We ran PBEsol on rock-salt MgO with 4 Sc for Mg and 2 Mg vacancies in 16 formula units (lowest arrangement found, stress-free, space group C2/m, pseudocubic axes a ≤ b ≤ c) (remark: not checked against measurements) and found that its lattice constant a is 4.269 Å, its lattice constant b is 4.269 Å, its lattice constant c is 4.272 Å, its volume per formula unit is 19.46 Å³ and its largest deviation of a cell angle from 90° is 0.3 degrees. When Ru in an interstitial position in galena (lead sulfide) is calculated with r2SCAN+rVV10, the Bader charge of the Ru atom (defect charge +3) is 0.52 e. When Mg on the Si site complexed with K in an interstitial position in alpha-quartz silica (No. 154) (ground-state configuration in each charge state) is calculated with r2SCAN (remark: depends on the cell's size; not checked against measurements), the pressure coefficient of the transition level's height above the valence band (0/-1) is 63 meV/GPa and the pressure coefficient of the transition level's depth below the conduction band (0/-1) is 30 meV/GPa. When the gas-phase abstraction Ir(Me-amd)(CO)$_2$ + NH$_2$ → Ir(CH$_3$NC(CH$_3$)NCH$_2$)(CO)$_2$ + NH$_3$ (Me-amd: N,N'-dimethylacetamidinate) is calculated with r2SCAN-D4//ωB97X-D3(BJ) (remark: the same calculation in ωB97M-V missed its lab check on transition metals' reaction enthalpies), the reaction enthalpy at 298 K is -83.3 kJ/mol.